Task: estimate the PBEsol+D3 result for a neutral selenium monovacancy (site 2 of 3) in Cd5ZnSe3Te3 (P3m1, No. 156) (36 atoms/cell).
Answer: computed maximum bandgap in the neighbourhood of the Fermi energy 0.534 eV and computed HOMO-LUMO energy gap ΔEHL 0.534 eV

Task: estimate the r2SCANh result for Sn2Ge11Si3 (Pm, No. 6).
Answer: computed maximum bandgap in the neighbourhood of the Fermi energy 0.410 eV and computed HOMO-LUMO energy gap ΔEHL 0.410 eV